Computed values

The (001) surface of V4AgTe8 [F-43m, #216] (d_slab = 5.4 Å) was studied in HSE (remark: doubtful), where its E_vac − EF equals 5.66 eV.

Within PET-OMat-S (machine-learned potential), the neutral point defect Fe_Pt in MoFe4Pt [F-43m, #216] (24-atom supercell, referenced to the pure elements) is found to have an E_f of 0.93 eV.

Within GGA-PBEsol, AgGa6Sn [P4/mmm, #123] is found to have a density of states within about 0.4 eV of the Fermi energy of 0.369 states/eV per atom.

Within vdW-DF3-opt1, SnGe4C2Si [I-4, #82] (remark: doubtful: it includes the strain energy of another functional's geometry) is found to have a ΔHf of 0.46 eV atom⁻¹.